DFT results

Within MACE-MPA-0 (machine-learned potential), V5Si (vanadium silicide) (Cmmm) (remark: without LO-TO splitting) is found to have a highest phonon wavenumber at q = 0 (without LO–TO splitting) of 287 cm^-1.

Within PET-OMat-S (machine-learned potential), Co2Pt3Ni4 intermetallic (C2/m) (remark: without LO-TO splitting) is found to have a highest phonon wavenumber at q = 0 (without LO–TO splitting) of 240 cm^-1.

Within PET-OMat-S (machine-learned potential), Rh2Pt intermetallic (Pnma) (remark: without LO-TO splitting) is found to have a highest phonon wavenumber at q = 0 (without LO–TO splitting) of 212 cm^-1.

Within MACE-MPA-0 (machine-learned potential), ScZrTiAl intermetallic (P4/nmm) (remark: without LO-TO splitting) is found to have a highest phonon wavenumber at q = 0 (without LO–TO splitting) of 236 cm^-1.

BaMnRhP2 (barium manganese rhodium phosphide) (I-4m2) was studied in MACE-MPA-0 (machine-learned potential) (remark: without LO-TO splitting), where its highest phonon wavenumber at q = 0 (without LO–TO splitting) equals 305 cm^-1.

Within r²SCAN, Mn3Ge2 (manganese germanide) (R-3m) (remark: doubtful; without LO-TO splitting) is found to have a highest phonon wavenumber at q = 0 (without LO–TO splitting) of 333 cm^-1.

Within PET-MAD-S 1.6 (machine-learned potential), Y5PdTe4 (yttrium palladium telluride) (I4/m) (remark: without LO-TO splitting) is found to have a highest phonon wavenumber at q = 0 (without LO–TO splitting) of 167 cm^-1.

Within PET-OMat-S+D3(BJ) (machine-learned potential), Sc2CrH6 (scandium chromium hydride) (Fm-3m) (remark: without LO-TO splitting) is found to have a highest phonon wavenumber at q = 0 (without LO–TO splitting) of 1773 cm^-1.

Within GGA-PBEsol, Ta2TiSiC4 (P3m1) (remark: without LO-TO splitting) is found to have a highest phonon wavenumber at q = 0 (without LO–TO splitting) of 716 cm^-1.

RuRhZnSn intermetallic (F-43m) was studied in GGA-PBEsol (remark: without LO-TO splitting), where its highest phonon wavenumber at q = 0 (without LO–TO splitting) equals 211 cm^-1.

SnGe4C (Cm) was studied in GGA-PBEsol (remark: without LO-TO splitting), where its highest phonon wavenumber at q = 0 (without LO–TO splitting) equals 606 cm^-1.

RuCoNi2 intermetallic (R-3m) was studied in GGA-PBEsol (remark: without LO-TO splitting), where its highest phonon wavenumber at q = 0 (without LO–TO splitting) equals 274 cm^-1.

Within GGA-PBEsol, ZrNb3CN3 (P3m1) (remark: without LO-TO splitting) is found to have a highest phonon wavenumber at q = 0 (without LO–TO splitting) of 702 cm^-1.

Within SevenNet-l3i5 (machine-learned potential), Nb2MoCo (Fm-3m) (remark: without LO-TO splitting) is found to have a highest phonon wavenumber at q = 0 (without LO–TO splitting) of 131 cm^-1.

Within GGA-PBEsol, Pd5Al6 intermetallic (C2/m) (remark: doubtful: it relaxed to a cell whose proportions differ from the given one's by over 8%; without LO-TO splitting) is found to have a highest phonon wavenumber at q = 0 (without LO–TO splitting) of 343 cm^-1.

Within GGA-PBEsol, CaScZnGa (F-43m) (remark: without LO-TO splitting) is found to have a highest phonon wavenumber at q = 0 (without LO–TO splitting) of 224 cm^-1.